Within HSE, the (010) surface of PtPdTeSe3 in Pc (12.0 Å film) is found to have an electron work function of 4.74 eV.
Within r²SCAN+SOC, the (10-10) face of MoPt5 in P-62m (film thickness 4.1 Å) is found to have an electron work function of 5.47 eV.
A thin film exposing the (10-10) face of Zr6PdSe2 (roughly 13 angstroms thick, using the ordered phase's crystallographic axes, outermost zirconium atoms replaced by titanium) was studied in HISS (remark: doubtful: this k-mesh is coarse for a metal), where its electron work function equals 3.20 eV.
Within r²SCAN+rVV10, the (110) surface of Sr4Mg3Zn2 in C2/m (8.5 Å film) is found to have an electron work function of 2.65 eV.